Q: What does DFT-r2SCAN give for orthorhombic Al3Zn2La2 (space group Cmcm, #63)?
A: The electronic density of states near the Fermi level (within about 0.4 eV) is 0.519 states/eV per atom.

Q: What does DFT-r2SCAN give for a neutral Yb vacancy in YbZn2As2 (space group P-3m1) (30-atom cell) (remark: doubtful)?
A: The electronic density of states near the Fermi level (within about 0.4 eV) is 2.474 states/eV per atom.

Task: estimate the DFT-PBEsol result for Mg4Pt5Cu (space group P4/mmm) (remark: doubtful).
Answer: electronic density of states near the Fermi level (within about 0.4 eV) 0.278 states/eV per atom

Task: estimate the DFT-HSE06 result for a zirconium-for-titanium substitution (Zr_Ti) (site 1 of 2) in rhombohedral Ti4SrO8 (space group R-3m, #166) (on 1 of 8 sublattice sites).
Answer: electronic density of states near the Fermi level (within about 0.4 eV) 0.302 states/eV per atom

Task: estimate the DFT-r2SCAN result for a neutral vacancy on the germanium sublattice (V_Ge) (5-fold site) in tetragonal Ir2LaGe2 (space group P4/nmm, #129) (30-atom supercell).
Answer: electronic density of states near the Fermi level (within about 0.4 eV) 0.507 states/eV per atom

Task: estimate the DFT-r2SCAN result for a lead-for-yttrium substitution (Pb_Y) in perovskite VYO3 (space group Pnma, #62) (on 1 of 8 sublattice sites).
Answer: electronic density of states near the Fermi level (within about 0.4 eV) 0.280 states/eV per atom, spin polarization ratio near the Fermi energy 100 %, total spin moment per cell 15 μ_B and max. atomic spin moment m_s 1.582 μ_B

Task: estimate the DFT-r2SCAN result for a lead-for-gallium substitution (Pb_Ga) in rhombohedral GaTi3C (space group R-3m, #166) (on 1 of 7 sublattice sites).
Answer: electronic density of states near the Fermi level (within about 0.4 eV) 0.670 states/eV per atom

Task: estimate the MGGAC result for cubic Al16Ru7Ti6 (space group Fm-3m, #225).
Answer: electronic density of states near the Fermi level (within about 0.4 eV) 0.683 states/eV per atom

Task: estimate the DFT-r2SCAN result for a neutral hydrogen interstitial (H_i) in trigonal Al3BN2P2 (space group P3m1, #156) (32-atom supercell).
Answer: electronic density of states near the Fermi level (within about 0.4 eV) 0.052 states/eV per atom

Task: estimate the DFT-r2SCAN result for a carbon-for-nitrogen substitution (C_N) (next to 3 Hf and 3 Zr) in rhombohedral NbZr2HfN4 (space group R-3m, #166) (x_C = 6.25%).
Answer: electronic density of states near the Fermi level (within about 0.4 eV) 0.295 states/eV per atom

Q: What does r²SCAN+SOC give for an antimony-for-selenium substitution (Sb_Se) (site 6 of 7) in trigonal ordered TiPtS0.5Se3.5 (space group P3m1, #156) (on 1 of 21 sublattice sites)?
A: The electronic density of states near the Fermi level (within about 0.4 eV) is 0.297 states/eV per atom.

Q: What does HISS give for a neutral vacancy on the palladium sublattice (V_Pd) (next to 10 Pd and 3 Si) in orthorhombic Pd5Si (space group Cmcm, #63) (36-atom supercell)?
A: The electronic density of states near the Fermi level (within about 0.4 eV) is 0.418 states/eV per atom.

Q: What does r²SCAN+SOC give for a palladium-for-silver substitution (Pd_Ag) in tetragonal AgSrSi (space group I-4m2, #119) (on 1 of 10 sublattice sites)?
A: The electronic density of states near the Fermi level (within about 0.4 eV) is 0.519 states/eV per atom.

Q: What does DFT-r2SCAN give for a neutral Si vacancy in SiSn (space group Fmmm) (32-atom cell)?
A: The electronic density of states near the Fermi level (within about 0.4 eV) is 0.182 states/eV per atom.

Task: estimate the optB88-vdW result for a nitrogen-for-sulfur substitution (N_S) (site 2 of 3) in monoclinic W2NbS3Te3 (space group Cm, #8) (on 1 of 9 sublattice sites).
Answer: electronic density of states near the Fermi level (within about 0.4 eV) 0.387 states/eV per atom

Task: estimate the DFT-r2SCAN result for β-elemental mercury (space group I4/mmm, #139) (remark: doubtful: it relaxed to a cell whose proportions differ from the given one's by over 8%).
Answer: electronic density of states near the Fermi level (within about 0.4 eV) 0.163 states/eV per atom

Q: What does r²SCAN+SOC give for a ruthenium-for-rhodium substitution (Ru_Rh) in tetragonal GaRh2V (space group P4/mmm, #123) (on 1 of 16 sublattice sites) (remark: doubtful: the cells may differ in a second way, such as a distortion that only some of them made, so their differences needn't come from the stated change)?
A: The electronic density of states near the Fermi level (within about 0.4 eV) is 0.621 states/eV per atom.

Q: What does DFT (LDA) give for a neutral vacancy on the nickel sublattice (V_Ni) (site 3 of 3) in orthorhombic Al6Cu2Ni3Co (space group Amm2, #38) (24-atom supercell)?
A: The electronic density of states near the Fermi level (within about 0.4 eV) is 0.408 states/eV per atom.

Task: estimate the DFT-PBEsol result for a neutral Pt vacancy (next to 2 Ge and 10 Pt) in Pt7Ge (space group Fm-3m) (32-atom cell).
Answer: electronic density of states near the Fermi level (within about 0.4 eV) 0.921 states/eV per atom

Task: estimate the DFT (LDA) result for an antimony-for-tin substitution (Sb_Sn) in tetragonal Sn2Mg6Sr (space group P4/mmm, #123) (on 1 of 8 sublattice sites) (remark: doubtful).
Answer: electronic density of states near the Fermi level (within about 0.4 eV) 0.379 states/eV per atom

Q: What does DFT-PBEsol give for a sodium-for-titanium substitution (Na_Ti) (7-fold site) in monoclinic Ti3B4 (space group C2/m, #12) (on 1 of 15 sublattice sites)?
A: The electronic density of states near the Fermi level (within about 0.4 eV) is 0.425 states/eV per atom.

Q: What does r²SCAN+SOC give for Pd6AuCu2Sn3 (space group Pmmm)?
A: The electronic density of states near the Fermi level (within about 0.4 eV) is 0.426 states/eV per atom.

Q: What does DFT-PBEsol give for a neutral vacancy on the gallium sublattice (V_Ga) (site 2 of 5) in rhombohedral Ga5N3P2 (space group R3m, #160) (30-atom supercell)?
A: The electronic density of states near the Fermi level (within about 0.4 eV) is 0.261 states/eV per atom.

Task: estimate the HSE12s result for Ge substituting for Si in Ba2PtSi (space group Amm2) (1 in 8).
Answer: electronic density of states near the Fermi level (within about 0.4 eV) 0.477 states/eV per atom